transition-state theory on RPBE with PBEsol's prefactor predicts that a single tungsten adatom at the B-type step edge, with its triangular microfacet, on rhodium (111) (remark: the same calculation in r2SCAN+rVV10 missed its lab check on barriers; the adatom is metastable, as it's lower once it enters or rearranges the surface) has a k_terrace per path for hopping (T = 25 °C) of 290000 s⁻¹, a k_terrace per path for hopping (T = 100 °C) of 7.3e+06 s⁻¹, a k_terrace per path for hopping (T = 250 °C) of 2.9e+08 s⁻¹ and a k_terrace per path for hopping (T = 400 °C) of 2.2e+09 s⁻¹. transition-state theory on r²SCAN+rVV10 with RPBE's prefactor gives a single Cu adatom at an A step (with a square microfacet) of fcc Co(111) (remark: this method missed its lab check on barriers; only a scale, as the barrier is under 3 kT) a k_terrace per path for hopping (T = 25 °C) of 1.2e+11 s⁻¹, a k_terrace per path for hopping (T = 100 °C) of 2.1e+11 s⁻¹, a k_terrace per path for hopping (T = 250 °C) of 3.8e+11 s⁻¹ and a k_terrace per path for hopping (T = 400 °C) of 5.2e+11 s⁻¹. transition-state theory on PBEsol with r²SCAN+rVV10's prefactor gives a lone aluminum adatom at a B step on Al(111) whose edge has silicon in every second site (remark: the same calculation in r2SCAN+rVV10 missed its lab check on barriers; the added element's arrangement is assumed) a k_terrace per path for hopping (T = 25 °C) of 7.4e+10 s⁻¹ and a k_terrace per path for hopping (T = 100 °C) of 1.7e+11 s⁻¹. transition-state theory on r²SCAN+rVV10 predicts that a single Cu adatom at an Zn-substituted A-type step of Cu(111), with every second edge atom replaced by Zn (remark: this method missed its lab check on barriers; the added element's arrangement is assumed; only a scale, as the barrier is under 3 kT) has a k_terrace per path for hopping (T = 25 °C) of 1.7e+11 s⁻¹, a k_terrace per path for hopping (T = 100 °C) of 2.8e+11 s⁻¹, a k_terrace per path for hopping (T = 250 °C) of 4.9e+11 s⁻¹ and a k_terrace per path for hopping (T = 400 °C) of 6.7e+11 s⁻¹. transition-state theory on RPBE with r²SCAN+rVV10's prefactor predicts that a single Cu adatom at a close-packed step of Ir(100) (remark: the same calculation in r2SCAN+rVV10 missed its lab check on barriers) has a k_terrace per path for hopping (T = 25 °C) of 400 s⁻¹, a k_terrace per path for hopping (T = 100 °C) of 40000 s⁻¹, a k_terrace per path for hopping (T = 250 °C) of 7.6e+06 s⁻¹ and a k_terrace per path for hopping (T = 400 °C) of 1.4e+08 s⁻¹. transition-state theory on PBEsol with r²SCAN+rVV10's prefactor predicts that a stepped W(110) surface with a single Cu adatom at a close-packed step (remark: the same calculation in r2SCAN+rVV10 missed its lab check on barriers) has a k_terrace per path for hopping (T = 25 °C) of 6.5e+06 s⁻¹, a k_terrace per path for hopping (T = 100 °C) of 7.5e+07 s⁻¹, a k_terrace per path for hopping (T = 250 °C) of 1.2e+09 s⁻¹ and a k_terrace per path for hopping (T = 400 °C) of 5.6e+09 s⁻¹. transition-state theory on PBEsol with r²SCAN+rVV10's prefactor predicts that a single Mo adatom at a close-packed step, with Ag in every second site of its edge, of Mo(110) (remark: the same calculation in r2SCAN+rVV10 missed its lab check on barriers; the adatom is metastable, as it's lower once it enters or rearranges the surface; the added element's arrangement is assumed) has a k_terrace per path for hopping (T = 25 °C) of 4.4 s⁻¹, a k_terrace per path for hopping (T = 100 °C) of 970 s⁻¹, a k_terrace per path for hopping (T = 250 °C) of 450000 s⁻¹ and a k_terrace per path for hopping (T = 400 °C) of 1.4e+07 s⁻¹. transition-state theory on RPBE with PBEsol's prefactor predicts that a single tungsten adatom at the B-type step edge, with its triangular microfacet, on platinum (111) (remark: the same calculation in r2SCAN+rVV10 missed its lab check on barriers; the adatom is metastable, as it's lower once it enters or rearranges the surface) has a k_terrace per path for hopping (T = 25 °C) of 2e+07 s⁻¹, a k_terrace per path for hopping (T = 100 °C) of 2.4e+08 s⁻¹, a k_terrace per path for hopping (T = 250 °C) of 3.9e+09 s⁻¹ and a k_terrace per path for hopping (T = 400 °C) of 1.8e+10 s⁻¹.